| Crystal | Symmetry | System | Theory | Result |
|---|---|---|---|---|
| Ni2LaCaAs2 | P-3m1, trigonal | - | r²SCAN | density of states within about 0.2 eV of the Fermi level 0.377 states/eV per atom |
| ZnAg2Ti | I4/mmm, tetragonal | - | PBEsol | density of states within about 0.2 eV of the Fermi level 0.503 states/eV per atom; mean Fermi velocity 4.099 10⁵ m/s; shear modulus (Hill average) 32.74 GPa; Young's modulus (Hill average) 90.55 GPa; Drude plasma energy (mean over directions) 3.877 eV; resistivity times mean free path, ρλ (mean over directions) 14.78 10⁻¹⁶ Ω m² |
| ordered In0.5Al0.25Ga0.25S | I-42m, tetragonal | - | r²SCAN | density of states within about 0.2 eV of the Fermi level 0.038 states/eV per atom |
| Sb4GaPAs4 | R3m, rhombohedral | at the lattice parameters of In4GaPAs4 | HSE12 | density of states within about 0.2 eV of the Fermi level 0.337 states/eV per atom |